Ru(0001) (clean surface), inhibitor layer of 1-octanethiol (bound by OctSH → C8H17S* + ½ H2), 1.57 nm² cell / rev-vdW-DF2//r²SCAN+rVV10 (remark: r2SCAN+rVV10 missed its lab check on layers' densities and losses) / reaction energy per newly adsorbed molecule as the surface density rises from 0 to 0.6 molecules/nm²: -3.05 eV / reaction energy per newly adsorbed molecule as the surface density rises from 0.6 to 1.3 molecules/nm²: -3.06 eV / reaction energy per newly adsorbed molecule as the surface density rises from 1.3 to 1.9 molecules/nm²: -2.69 eV / reaction energy per newly adsorbed molecule as the surface density rises from 1.9 to 2.5 molecules/nm²: -1.98 eV / reaction energy per newly adsorbed molecule as the surface density rises from 2.5 to 3.2 molecules/nm²: -2.64 eV / reaction energy per newly adsorbed molecule as the surface density rises from 3.2 to 3.8 molecules/nm²: -2.60 eV
adsorbate-free Mo(110) surface, ordered monolayer of the amine C6H7N (R-NH2 → RNH2*, R = phenyl) / optB88-vdW on rev-vdW-DF2 geometries (remark: not checked against measurements; a small difference, which magnifies errors) / ΔE per added molecule (3.58 → 4.09 molecules/nm², ΔE < 0 favorable): 0.1 eV / ΔE per added molecule (4.09 → 4.77 molecules/nm², ΔE < 0 favorable): -1.1 eV
adsorbate-free W(110) surface, ordered monolayer of the carboxylic acid C13H26O2 (R-COOH → RCOO* + ½ H2, R = dodecyl) / BEEF-vdW on rev-vdW-DF2 geometries (remark: not checked against measurements; a small difference, which magnifies errors) / ΔE per added molecule (4.04 → 4.72 molecules/nm², ΔE < 0 favorable): -3.1 eV
adsorbate-free Cu(100) surface, ordered monolayer of the phosphonic acid C18H39O3P (R-PO(OH)2 → RPO3H* + ½ H2, R = octadecyl) / rev-vdW-DF2 (remark: not checked against measurements; a small difference, which magnifies errors; at one density or more, a proton has passed between the heads, so the equation gives their average form) / ΔE per added molecule (4.51 → 5.26 molecules/nm², ΔE < 0 favorable): -3.0 eV
adsorbate-free Co(0001) surface, ordered monolayer of the thiol C2H6S (R-SH → RS* + ½ H2, R = ethyl) / r²SCAN+rVV10 on rev-vdW-DF2 geometries (remark: not checked against measurements; a small difference, which magnifies errors) / ΔE per added molecule (3.81 → 4.76 molecules/nm², ΔE < 0 favorable): -1.8 eV / ΔE per added molecule (4.76 → 5.44 molecules/nm², ΔE < 0 favorable): -1.5 eV
OH-terminated a-MoO3 (4.1 OH/nm²) as a model for molybdenum native oxide, inhibitor layer of ethanol (bound by EtOH + OH* → C2H5O* + H2O), 1.46 nm² cell / ωB97M-V//r²SCAN+rVV10 (remark: r2SCAN+rVV10 missed its lab check on layers' densities and losses; one patch of a glass that a learned potential made) / reaction energy per newly adsorbed molecule as the surface density rises from 0 to 0.7 molecules/nm²: -0.34 eV / reaction energy per newly adsorbed molecule as the surface density rises from 0.7 to 1.4 molecules/nm²: -0.21 eV / reaction energy per newly adsorbed molecule as the surface density rises from 1.4 to 2 molecules/nm²: -0.03 eV / reaction energy per newly adsorbed molecule as the surface density rises from 2 to 2.7 molecules/nm²: -0.01 eV / reaction energy per newly adsorbed molecule as the surface density rises from 2.7 to 3.4 molecules/nm²: 0.14 eV / reaction energy per newly adsorbed molecule as the surface density rises from 3.4 to 4.1 molecules/nm²: 0.43 eV
pristine (100) surface of TiN, inhibitor layer of isopropanol (bound by iPrOH → C3H7O* + ½ H2), 1.78 nm² cell / r²SCAN+rVV10 (remark: this method missed its lab check on layers' densities and losses; its electronic state is in doubt) / reaction energy per newly adsorbed molecule as the surface density rises from 3.4 to 3.9 molecules/nm²: -1.52 eV / reaction energy per newly adsorbed molecule as the surface density rises from 3.9 to 4.5 molecules/nm²: -1.52 eV / reaction energy per newly adsorbed molecule as the surface density rises from 4.5 to 5 molecules/nm²: -1.32 eV / reaction energy per newly adsorbed molecule as the surface density rises from 5 to 5.6 molecules/nm²: -0.01 eV
hydroxylated hexagonal La2O3(0001), with 10.0 OH per nm², inhibitor layer of (dimethylamino)trimethylsilane (bound by SiMe3(NMe2) + H* → SiC3H9* + C2H7N), 1.20 nm² cell / rev-vdW-DF2//r²SCAN+rVV10 (remark: r2SCAN+rVV10 missed its lab check on layers' densities and losses; the slab has a lower form; this layer may not form) / reaction energy per newly adsorbed molecule as the surface density rises from 0 to 0.8 molecules/nm²: -1.00 eV / reaction energy per newly adsorbed molecule as the surface density rises from 0.8 to 1.7 molecules/nm²: -1.01 eV / reaction energy per newly adsorbed molecule as the surface density rises from 1.7 to 2.5 molecules/nm²: -1.07 eV / reaction energy per newly adsorbed molecule as the surface density rises from 2.5 to 3.3 molecules/nm²: 0.18 eV
unmodified HfO2(001) in the monoclinic phase, ordered monolayer of the carboxylic acid C13H26O2 (R-COOH → RCOO* + H*, R = dodecyl, H* on a surface anion) / optB88-vdW on rev-vdW-DF2 geometries (remark: not checked against measurements; a small difference, which magnifies errors; at one density or more, includes a rearrangement of the surface) / ΔE per added molecule (2.53 → 3.79 molecules/nm², ΔE < 0 favorable): -3.8 eV
non-crystalline RuO2 skin on Ru(0001) carrying 3.8 OH groups per nm² (native oxide of ruthenium, modelled), inhibitor layer of bis(dimethylamino)dimethylsilane (bound by SiMe2(NMe2)2 + H* → SiC4H12N* + C2H7N), 1.57 nm² cell / r²SCAN+rVV10 (remark: this method missed its lab check on layers' densities and losses; one patch of a glass that a learned potential made) / reaction energy per newly adsorbed molecule as the surface density rises from 0 to 0.6 molecules/nm²: -1.59 eV
amorphous Si3N4 film surface with NH2 and NH site densities of 4.3 and 4.3 nm⁻², respectively, inhibitor layer of trimethoxy(phenyl)silane (bound by SiPh(OMe)3 + H* → SiC8H11O2* + CH4O), 1.16 nm² cell / HSE06-D3(BJ)//r²SCAN+rVV10 (remark: r2SCAN+rVV10 missed its lab check on layers' densities and losses; one patch of a glass that a learned potential made; the slab has a lower form; this layer may not form) / reaction energy per newly adsorbed molecule as the surface density rises from 0 to 0.9 molecules/nm²: -0.74 eV / reaction energy per newly adsorbed molecule as the surface density rises from 0.9 to 1.7 molecules/nm²: -0.55 eV / reaction energy per newly adsorbed molecule as the surface density rises from 1.7 to 2.6 molecules/nm²: 0.47 eV
hydroxylated (-111) surface of monoclinic ZrO2, with 4.5 bridging OH groups per nm², inhibitor layer of bis(dimethylamino)dimethylsilane (bound by SiMe2(NMe2)2 + H* → SiC4H12N* + C2H7N), 1.33 nm² cell / ωB97M-V//r²SCAN+rVV10 (remark: r2SCAN+rVV10 missed its lab check on layers' densities and losses) / reaction energy per newly adsorbed molecule as the surface density rises from 0 to 0.8 molecules/nm²: -1.71 eV / reaction energy per newly adsorbed molecule as the surface density rises from 0.8 to 1.5 molecules/nm²: -1.80 eV / reaction energy per newly adsorbed molecule as the surface density rises from 1.5 to 2.3 molecules/nm²: -1.73 eV / reaction energy per newly adsorbed molecule as the surface density rises from 2.3 to 3 molecules/nm²: 0.40 eV
OH-terminated amorphous TiO2 (4.1 OH nm⁻²), inhibitor layer of acetylacetone (enol) (bound by Hacac + OH* → C5H7O2* + H2O), 1.46 nm² cell / ωB97M-V//r²SCAN+rVV10 (remark: r2SCAN+rVV10 missed its lab check on layers' densities and losses; one patch of a glass that a learned potential made; sensitive to the site) / reaction energy per newly adsorbed molecule as the surface density rises from 0 to 0.7 molecules/nm²: -1.09 eV / reaction energy per newly adsorbed molecule as the surface density rises from 0.7 to 1.4 molecules/nm²: -0.70 eV / reaction energy per newly adsorbed molecule as the surface density rises from 1.4 to 2 molecules/nm²: -0.17 eV / reaction energy per newly adsorbed molecule as the surface density rises from 2 to 2.7 molecules/nm²: 0.07 eV
adsorbate-free α-Al2O3(0001), ordered monolayer of the phosphonic acid C12H27O3P (R-PO(OH)2 → RPO3H* + H*, R = dodecyl, H* on a surface anion) / optB88-vdW on rev-vdW-DF2 geometries (remark: not checked against measurements; a small difference, which magnifies errors; at one density or more, protons moved, so the layer isn't quite the equation's product; at one density or more, includes a rearrangement of the surface) / ΔE per added molecule (2.56 → 3.41 molecules/nm², ΔE < 0 favorable): -3.4 eV / ΔE per added molecule (3.41 → 5.11 molecules/nm², ΔE < 0 favorable): -4.4 eV
amorphous WO3 with an OH density of 4.1 nm⁻², as a model of native W oxide, inhibitor layer of bis(dimethylamino)dimethylsilane (bound by SiMe2(NMe2)2 + 2 H* → SiC4H13N* + C2H7N), 1.46 nm² cell / rev-vdW-DF2//r²SCAN+rVV10 (remark: r2SCAN+rVV10 missed its lab check on layers' densities and losses; one patch of a glass that a learned potential made; the first product reacted further) / reaction energy per newly adsorbed molecule as the surface density rises from 0 to 0.7 molecules/nm²: -1.69 eV / reaction energy per newly adsorbed molecule as the surface density rises from 0.7 to 1.4 molecules/nm²: -1.29 eV / reaction energy per newly adsorbed molecule as the surface density rises from 1.4 to 2 molecules/nm²: -0.55 eV
Cu2O(100) with 5.6×10¹⁴ cm⁻² bridging OH (copper native oxide model), inhibitor layer of acetic acid (bound by AcOH + OH* → C2H3O2* + H2O), 1.43 nm² cell / rev-vdW-DF2//r²SCAN+rVV10 (remark: r2SCAN+rVV10 missed its lab check on layers' densities and losses) / reaction energy per newly adsorbed molecule as the surface density rises from 4.2 to 4.9 molecules/nm²: -0.14 eV / reaction energy per newly adsorbed molecule as the surface density rises from 4.9 to 5.6 molecules/nm²: -0.05 eV